c-In2O3, complex of Mo incorporated on the In sublattice and a missing In atom, charge +1, spin 1/2, on the In site with 6 O at a mean 2.18 Å and the In site with 6 O at a mean 2.19 Å, about C1 symmetry, nucleus: In with 6 O at 2.07 to 2.30 Å, 2.3 Å from the atom with the most spin by HSE06 (remark: this charge is never the stable one) → quadrupolar coupling constant CQ of ¹¹⁵In 106 MHz, asymmetry parameter η 0.54, net spin within the atom's Voronoi cell -0.006 electrons, atomic s spin population ρs (PAW sphere) -0.006 electrons, integrated p spin density inside the atomic PAW sphere -0.005 electrons, integrated d spin density inside the atomic PAW sphere 0.002 electrons